Computed values

Formula  Symmetry  Method  Remark  Result
BaTiNb$_2$O$_8$  No. 12  DFT-r2SCAN  -  5p orbital population per Ba atom (occupied states) 6.0; normalized first moment of the occupied Ba 5p projected density of states about the VBM -10.12 eV; 3d orbital population per Ti atom (occupied states) 1.9; normalized first moment of the occupied Ti 3d projected density of states about the VBM -3.07 eV; 4d orbital population per Nb atom (occupied states) 2.7; normalized first moment of the occupied Nb 4d projected density of states about the VBM -2.84 eV
CaPdBi  No. 62  DFT-r2SCAN  -  interband contribution to ε$_2$ at 3 eV 14; interband contribution to ε$_2$ at 5 eV 5.5
Mn2GaB2  Cmmm  DFT-r2SCAN  -  44 component of the elastic stiffness tensor in Voigt notation 117 GPa; 55 component of the elastic stiffness tensor in Voigt notation 128 GPa; 66 component of the elastic stiffness tensor in Voigt notation 144 GPa
La$_6$SiSb$_2$Se$_3$  No. 12  r²SCAN+rVV10  -  V$_{zz}$(Si) 0.36 ×10²¹ V/m²; quadrupole asymmetry parameter for silicon 0.77; V$_{zz}$(Sb) 1.90 ×10²¹ V/m²; quadrupole asymmetry parameter for antimony 0.40; absolute value of eQV_zz/h at the antimony nucleus 25.0 MHz; highest zero-field quadrupole resonance frequency of the Sb nuclei 7.27 MHz
TiPd$_4$Pt  No. 65  DFT-r2SCAN  metallic, and in good metals electrons carry most of the heat  bulk modulus divided by modulus of rigidity 2.55; v$_l$ 4.95 km s⁻¹; shear wave velocity 2.51 km s⁻¹; average sound velocity 2.81 km s⁻¹; Debye temperature θ$_D$ 340 K; minimum lattice thermal conductivity 0.92 W m-1 K-1
Fr$_2$KCdF$_6$  No. 225  DFT-r2SCAN  -  on-site magnetic moment m_Cd 0.20 μB; on-site magnetic moment m_F 0.14 μB
CsNaIn$_2$I$_4$  No. 10  r²SCAN+rVV10  -  E$_f$ -0.98 eV/atom
BaCoPuS3  Cmcm  DFT-r2SCAN  -  occupied Pu 5f band center relative to the Fermi level -0.81 eV; 3p orbital population per S atom (occupied states) 4.8; occupied S 3p band center relative to the Fermi level -3.79 eV
Tb(IO3)3  P21/c  DFT-r2SCAN  -  average volume of terbium atoms by Bader partitioning 13.6 Å³; average volume of iodine atoms by Bader partitioning 16.4 Å³; average volume of oxygen atoms by Bader partitioning 15.0 Å³
CaSc$_5$Ag$_6$  No. 71  DFT-r2SCAN  -  free-carrier plasma frequency 4.29 eV; rms band velocity at the Fermi level 4.46 ×10⁵ m/s; resistivity–mean free path product (ρλ) 12.6 ×10⁻¹⁶ Ω m²; minimum unscreened plasma frequency 3.97 eV; largest principal value of ω$_p$ 4.55 eV; ρ$_{0λ}$ along the best axis 11.3 ×10⁻¹⁶ Ω m²
K$_2$Na(NH$_2$)$_3$  No. 84  DFT-r2SCAN  -  16 component of the elastic stiffness tensor in Voigt notation -1.0 GPa
HfTiCu  P4/mmm  DFT-r2SCAN  -  V$_{zz}$(Hf) -3.09 ×10²¹ V/m²; quadrupole asymmetry parameter for hafnium 0.00; absolute value of eQV_zz/h at the hafnium nucleus 252 MHz; highest zero-field quadrupole resonance frequency of the Hf nuclei 53.9 MHz; V$_{zz}$(Ti) 0.12 ×10²¹ V/m²; quadrupole asymmetry parameter for titanium 0.00
NiZn  No. 12  DFT-r2SCAN  -  V$_{zz}$(Ni) 1.82 ×10²¹ V/m²; quadrupole asymmetry parameter for nickel 0.15; absolute value of eQV_zz/h at the nickel nucleus 7.13 MHz; highest zero-field quadrupole resonance frequency of the Ni nuclei 3.58 MHz; V$_{zz}$(Zn) -3.22 ×10²¹ V/m²; quadrupole asymmetry parameter for zinc 0.10
Rb$_5$RuO$_4$F$_2$  No. 38  DFT-r2SCAN  -  electron effective mass along c 7.0 m_0; a-axis electron effective mass 47 m_0
Ba$_2$Mo$_3$As$_3$  No. 187  DFT-r2SCAN  -  color coordinate L* 72; a* (CIELAB colour) 0.00; b* coordinate in CIELAB colour space -2; C*$_{ab}$ 2
CuNbS2  P63/mmc  DFT-r2SCAN  -  average partial charge on copper by Bader partitioning 0.41 e; average partial charge on niobium by Bader partitioning 1.52 e; average partial charge on sulfur by Bader partitioning -0.97 e
Er$_2$FeSi$_2$  No. 12  DFT-r2SCAN  -  46 component of the elastic stiffness tensor in Voigt notation 2.9 GPa
Mg$_6$PdBi$_2$  No. 189  DFT-r2SCAN  -  resistivity–mean free path product along the worst axis 22.8 ×10⁻¹⁶ Ω m²
VCrRuGa  No. 216  DFT-r2SCAN  -  interband contribution to ε$_2$ at 3 eV 30; interband contribution to ε$_2$ at 5 eV 9.5
FeGe(BO$_3$)$_2$  No. 2  r²SCAN+U  -  average partial charge on iron by Bader partitioning 1.55 e; average partial charge on germanium by Bader partitioning 2.61 e; average partial charge on boron by Bader partitioning 2.43 e; average partial charge on oxygen by Bader partitioning -1.50 e
CoNi$_4$Ga$_5$  No. 123  DFT-r2SCAN  -  wavelength of the reflectance dip 600 nm; reflectivity at the dip wavelength 40 %
MgZrIrCu  F-43m  DFT-r2SCAN  -  ħω_p (intraband, unscreened) 4.67 eV; lowest volume plasmon energy E$_p$ 13.97 eV; solar absorptance of an opaque sample 44 %; light transmittance τ$_v$ of a 10 nm layer 34 %; mean imaginary dielectric constant ε₂ due to interband transitions at wavelengths of 800 to 2500 nm 32
CrMn  No. 221  DFT-r2SCAN  -  B$_0$ 84 GPa
Ba$_2$ScTaS$_6$  No. 166  DFT-r2SCAN  -  average volume of barium atoms by Bader partitioning 27.6 Å³; average volume of scandium atoms by Bader partitioning 9.6 Å³; average volume of tantalum atoms by Bader partitioning 11.5 Å³; average volume of sulfur atoms by Bader partitioning 28.2 Å³